Calculated properties

According to PBEsol on r2SCAN+rVV10 geometries, an unsupported 6-cation-layer Hf0.5Zr0.5O2 (100) slab cleaved from the centrosymmetric orthorhombic Pbcn phase (indexed on a 4.9 × 5.7 × 5.2 Å cell, Hf and Zr in alternate planes, with 1 H2O taken up on each face per 30 Å² cell) (remark: the same calculation in r2SCAN+rVV10 missed its lab check; the bare film is only metastable) has a ΔE_ads per H2O vs. the bare slab (exothermic if negative) of -1.865 eV.

According to r2SCAN+rVV10, a free-standing (111) film of 5 cation layers cut from polar orthorhombic (Pca21) HfO2 (polar axis c, with 1 × (O²⁻ added on the positive face and O²⁻ taken off on the negative face) per 45 Å² cell) (remark: not checked against measurements; includes the effect of the field from its faces' net charge) has a per-pair energy of adding charges to the surfaces of the bare film (negative means energetically favourable) of -0.005 eV.

At the HSE06 on r2SCAN+rVV10 geometries level, a free-standing (101) film of 8 cation layers cut from polar orthorhombic (Pca21) ZrO2 (polar axis c, with 1 × (O replaced by N on the positive face and O replaced by F on the negative face) per 37 Å² cell) (remark: not checked against measurements; the bare film is only metastable) shows an energy change from the bare film (per pair of charges put on the faces, taking up HF and NH3 and giving off H2O, negative if favorable) of -0.574 eV and a change in ionization potential relative to the bare film (from the bulk VBM, averaged over both surfaces) of 0.17 eV.